Calculated properties

Within HSE06 on r2SCAN geometries, crystalline silicon (Fd-3m) doped to 1.5×10²¹ cm⁻³ with substitutional titanium (3.12 atomic percent) (periodic array of neutral dopants, at the undoped r2SCAN lattice, no spin-orbit coupling) (remark: not checked against measurements) is found to have a mean energy of the third-lowest Ti d level in the conduction band (above the valence band edge) of 3.51 eV, a bottom of the third-lowest Ti d level in the conduction band (above the valence band edge) of 3.45 eV, a top of the third-lowest Ti d level in the conduction band (above the valence band edge) of 3.57 eV, a filling of the third-lowest Ti d level in the conduction band of 0.0 % and a share on Ti of the third-lowest Ti d level in the conduction band of 44 %.